Simulation summary

According to r2SCAN+U, YMnF7 in P2_1/c has a spacing between the uppermost valence band and the next one of like spin of 0.00 eV. According to r²SCAN, the Mössbauer hyperfine parameters of 119Sn in ScCu4Sn in F-43m has a Sn Mössbauer shift δ (w.r.t. CaSnO3 or SnO2) of 1.51 mm/s and an electric quadrupole splitting at the tin nucleus of 0.00 mm/s. According to r²SCAN, Hf3NiIr2Al3 in P-62m has an atomic volume of 16.4 Å³/atom. At the HSE level, Mn(AsF6)2 in P-1 shows a calculated Eg of 5.43 eV. At the r2SCAN+U shifted to the HSE06 gap level, VOF2 in P1 shows a long-wavelength refractive index of 1.97, an optical dielectric constant of 3.89, a RI at 589 nm of 2.14, a birefringence in the long-wavelength limit of 0.647, an optical birefringence at 589 nm of 0.885 and an energy at which direct absorption first reaches 1 per micrometre of 2.75 eV. According to r²SCAN, NbMoIr6 in P-6m2 has a C11 of 634 GPa, a C12 of 200 GPa, a C13 of 204 GPa, a C33 of 684 GPa and a C44 of 177 GPa. At the r²SCAN level, Y2PdZn3 in Pmm2 shows an optical reflectivity R at 450 nm of 49 %, an optical reflectivity R at 550 nm of 72 %, an optical reflectivity R at 633 nm of 74 % and an optical reflectivity R at 650 nm of 73 %. According to r²SCAN, BaPdZn in P-6m2 has a dNN(Pd–Zn) of 2.58 Å and a dNN(Ba–Pd) of 3.46 Å. At the r2SCAN+rVV10 shifted to the HSE06 gap level, CsLiPb2Cl6 in P1 shows a long-wavelength refractive index of 1.91, an optical dielectric constant of 3.64, a RI at 589 nm of 1.98, a birefringence in the long-wavelength limit of 0.084, an optical birefringence at 589 nm of 0.103 and an Abbe value of 18. According to r2SCAN+rVV10, La6Ge2Te3Se in C2/m has a bulk modulus B of 62 GPa. According to r²SCAN, CePaSi2O8 in I-4m2 has a net magnetization of 0.08 Bohr magnetons per atom. According to r²SCAN, K2BaGeO4 in I-4 has an electron effective mass m* of 0.45 m_e.